a-InGaZnO₄, O atom (bonded to 1 In and 3 Zn; 3.35 Å from the defect) at interstitial H (charge +1; as a hydroxyl; nearest metals Zn at 2.3 Å, Zn at 2.6 Å, Zn at 2.6 Å, Zn at 2.7 Å and Ga at 2.8 Å) / HSE06 on r2SCAN geometries (remark: such values missed their lab check; a learned potential made the glass) / NQCC C_Q for ¹⁷O: 3.64 MHz